GaAl2N3 (P63mc), +0.5% biaxial strain parallel to (0001)
functional: PET-OMat-S (machine-learned potential)
Tr(κL)/3 at room temperature: 129.8 W/m-K
lattice contribution to the thermal conductivity normal to the c axis at room temperature: 151.9 W/m-K
lattice thermal conductivity parallel to c (300 K): 85.45 W/m-K
isotopically pure lattice thermal conductivity κ_pure at room temperature, averaged over x, y and z: 135.8 W/m-K

ordered Cs0.5K0.5HI2 (I422), under 1.5 GPa pressure
functional: r²SCAN
min. optical phonon freq. at Γ (imag. as negative): 17.30 cm⁻¹

ZrCo3Al2 (P4/mmm)
functional: optB88-vdW
calculated Eg: 0.0 eV

RbInS2 (I4/mcm)
functional: r2SCAN+rVV10
remark: doubtful: it includes the strain energy of another functional's geometry
formation energy: -1.2 eV atom⁻¹